Calculated properties

1. NbS2 (P42/mnm), (101) surface, 8.7 Å film: PBE (remark: doubtful) density of states within about 0.2 eV of the Fermi level 0.354 states/eV per atom
2. (11-20) rhombohedral NbSiC2 surface (R3m), 9.6 Å thin film: PET-OMAD-S (machine-learned potential) surface energy 1.94 J/m2
3. tetragonal RuNiSi4 (P4/mmm): PBEsol (remark: doubtful: the cell and its end members may not have kept one structure) energy of mixing from NiSi2 and RuSi2 in the Fm-3m structure -55.96 meV/atom
4. 4H-GaSe, ultrathin sheet, layer number N = 1: LDA ionization energy 6.08 eV; vs experiment: GaSe (phase not stated): ionisation energy 5.4 eV
5. Mg3CuCl8 (P2/m), sheet, 2 layers: PBE+D3(BJ) work function 6.84 eV
6. (110) zinc blende SnGe surface, 10.8 Å film with H-terminated surfaces: PBEsol ionization energy 4.39 eV
7. Li9BiSb2 (Immm): PBE formation energy -0.59 eV/atom
8. GaS (P63mc), sheet, 3 layers: r2SCAN+D3(BJ) mean distance to the nearest neighbour 2.326 Å, height between the outermost atoms 20.08 Å, mean spacing of the layers 7.751 Å